Computed values

compound  case  functional  remark  result
3C-SiC crystal (F-43m) with 1.5×10²¹ zinc atoms per cubic centimeter incorporated on 3.12% of its silicon sites  non-SOC calculation, ordered array of neutral impurities, host at its undoped r2SCAN lattice constants  HSE06 on r2SCAN geometries  not checked against measurements; its carriers are neither clearly free nor bound; the valence band edge is ill-defined  calculated mean energy of the second-lowest minority-spin impurity band in the gap above the valence band edge 0.87 eV; calculated bottom of the second-lowest minority-spin impurity band in the gap above the valence band edge 0.72 eV; calculated E_top − E_VBM of the second-lowest minority-spin impurity band in the gap 0.94 eV; occupation fraction of the 2nd-lowest minority-spin gap-state band 0.0 %; zinc fraction of the 2nd-lowest minority-spin impurity band in the gap 16 %; contribution of the neighbors of Zn to the second-lowest minority-spin impurity band in the gap 40 %
Ga2O3 in the amorphous state  O atom (bonded to 3 Ga; 3.42 Å from the defect) at interstitial H (charge +1; as a hydroxyl; nearest metals Ga at 2.5 Å, Ga at 2.5 Å, Ga at 2.6 Å, Ga at 2.8 Å and Ga at 2.8 Å)  r²SCAN  not checked against measurements; a learned potential made the glass; without the cell's charged background, about 0.2 eV higher per unit of positive charge; with the core hole its sign may differ  O 1s binding energy shift without final-state effects, relative to the O average in the defect-free film -0.08 eV; O 1s binding energy shift in the initial-state approximation, relative to the same atom without the defect -0.12 eV